Computed values

[DFT-HSE06] Ti5O7N2 (space group C2/m): theoretical smallest direct gap = 2.59 eV, density = 3.96 g/cm^3, ΔE vs. competing phases = 51 meV/atom
[r2SCAN+rVV10] BiSe2 (space group C2/m): volume = 27.9 A^3/atom
[DFT-r2SCAN] ThAl4C4 (space group I4): ΔE vs. competing phases = -28 meV/atom
[DFT-r2SCAN] CaPt (space group P4/mmm): volume = 20.7 A^3/atom
[DFT-r2SCAN] RbKBa5Nb8O26 (space group P4/mmm): weighted surface energy of the Wulff shape = 0.30 J/m^2, Wulff area fraction of the main facet family = 77 %, flatness of the equilibrium crystal shape = 6.02, equilibrium crystal shape (ECS) elongation = 1, sphericity (Wulff construction) = 0.56, E_form (5 nm NP) = -2.967 eV per atom
[DFT-PBEsol] Ti4CuAu3(100) (space group Pmm2): surface energy σ = 1.88 J/m^2
[DFT-r2SCAN] La3Ni2Cu9 (space group Immm): E_f = -0.14 eV per atom
[r2SCAN+rVV10] SnSb3S3Br5 (space group P1), (001) surface: surface energy σ = 0.23 J/m^2
[r2SCANh] Zn16Si16PN31 (space group P1): theoretical electronic band gap = 3.85 eV
[DFT-HSE06] SrBiNiTaO6 (space group R3): volume = 12.8 A^3/atom
[DFT-r2SCAN] RhB (space group P-6m2): theoretical electronic band gap = 0.00 eV
[DFT-r2SCAN] ZrGe2 (space group Cmcm), P at infinite dilution: ΔH_sol(P) = -0.24 eV, dissolution energy of phosphorus at saturation = 1.13 eV, ΔV_rel(P) = -2.6 Å3, heat of solution at saturation minus that from the element = 1.37 eV
[DFT-r2SCAN] Ti3Ta2Re4Pd (space group P4/mmm): density = 14.44 g/cm^3, ΔE vs. competing phases = 8 meV/atom, cohesive energy = 6.96 eV per atom, density of states at the Fermi energy = 0.48 per eV per atom
[DFT-r2SCAN] FeO2 (space group P42/mnm): theoretical electronic band gap = 0.95 eV
[HSE06, of the electrons alone, at long wavelengths] pyrochlore Y2Hf2O7 (space group Fd-3m): birefringence δ = 0.000, real part of the refractive index = 1.992
[DFT-r2SCAN] Sc5GaS4(001) (space group I4/m): r2SCAN molecular adsorption energy of NH3 = -0.95 eV
[DFT-r2SCAN] Pd3Se2 (space group R32): density = 8.38 g/cm^3, ΔE vs. competing phases = 16 meV/atom, cohesive energy = 3.78 eV per atom, density of states at the Fermi energy = 0.37 per eV per atom
[DFT-r2SCAN] Heusler Co2MnGe: volume = 11.5 A^3/atom
[DFT-r2SCAN] La8AuGaAl6O24(10-1) (space group P-1): surface energy σ = 1.07 J/m^2
[DFT-HSE06] ZnTiN2 (space group P3m1): theoretical smallest direct gap = 2.50 eV
[DFT-r2SCAN] CoTi2Ta3O12 (space group Cmmm): E_f = -2.92 eV per atom
[DFT-r2SCAN] MgPt3B2(10-12) (space group P6222): surface energy σ = 1.43 J/m^2
[r2SCAN+rVV10] Ca16Si3Sb2Te7 (space group Pm), neutral Te vacancy: change in net spin moment caused by a single vacancy = 0.00 μB
[DFT-PBEsol] rock-salt TiN (space group Fm-3m): G = 202 GPa, Young modulus = 497 GPa [lab value: shear modulus 192 GPa (cubic), Young's modulus 350 GPa]
[the study of a defect in HSE06 (with r2SCAN+rVV10's lattice and size correction)] wurtzite-stannite Cu2CdSiS4, S monovacancy (V_S): donor level below the CBM (HSE06) = 2.21 eV, HSE06 acceptor ionisation energy of the defect, measured from the top of the valence band = 1.97 eV, depth of the deepest anion vacancy level from the nearest band edge (HSE06) = 0.43 eV
[r2SCAN+rVV10] Ag3BiF6 (space group P21/c): density = 7.00 g/cm^3, ΔE vs. competing phases = 74 meV/atom, cohesive energy = 3.44 eV per atom
[DFT-r2SCAN] Mg3MoO6 (space group R-3): density = 4.07 g/cm^3, ΔE vs. competing phases = 61 meV/atom, cohesive energy = 5.40 eV per atom
[HSEsol] AgIn8Al7O24 (space group P-6m2): magnetization M = 0.00 μ_B/atom
[r2SCAN+rVV10, against HSE06's band edges] K3Na2In4I9 (space group Immm), H at an interstitial site (H_i): ionisation energy of the defect's deepest level with respect to the closer band edge = 0.93 eV, position of the defect's donor level below E_CBM = 1.14 eV, acceptor ionization energy = 0.93 eV, ΔE_form(H_i, q = +1) at the VBM = 0.85 eV
[a learned potential, on a structure that the potential relaxed and DFT didn't] La16PrRh15In7C (space group Cm): volume of the MLFF-optimized structure without DFT optimization = 23.01 A^3/atom, E_f (MLIP energy and geometry, not DFT-relaxed) = -0.647 eV per atom, ΔE_MLIP vs. competing phases (MLIP-relaxed, not DFT-relaxed) = 74 meV/atom
[r2SCAN+U] CoMnAl2O6 (space group R3): volume = 9.1 A^3/atom
[DFT-r2SCAN] Ti3Al5 (space group C2/m): G = 82 GPa, Young modulus = 200 GPa